DFT results

Calculations on cubic PdK2F6 (No. 225) with DFT-PBEsol yield an average high-frequency dielectric constant of 2.377, a n_∞ (orientational average) of 1.542, a birefringence n_∥ − n_⊥ relative to the optic axis of 0.000 and a lowest zone-centre optic mode frequency (negative when imaginary) of 69.03 cm-1.
Calculations on Au2InGaO4 (C2/m) (-2% uniaxial strain along [001]) with rVV10+SOC yield a density of states within about 0.2 eV of the Fermi energy of 0.145 states/eV per atom.
Calculations on SnSi2O6 (C222) (at 3 GPa) with PBEsol+U yield a V/N of 15.4 A^3/atom.
Calculations on hexagonal ZrN (No. 194) (+1.5% biaxial strain in the (10-10) plane) with DFT-PBE (remark: doubtful) yield a Fermi velocity averaged over the Fermi surface of 4.495 10⁵ m/s.